formula & space group & case & method & electron affinity [eV] \\
\hline
CaC2-II & - & (010) slab, thickness t = 4.1 Å & HSE06@PBE & 1.91 \\
LiNiO6I & P312, #149 & (11-20) slab, thickness t = 9.9 Å & PBE & 7.28 \\
PdSeS & P2_1/c, #14 & (010) slab, thickness t = 11.4 Å & HSE06 & 4.73 \\
zinc blende ScN & - & (110) slab, thickness t = 8.6 Å & r2SCAN+rVV10 & 2.03 \\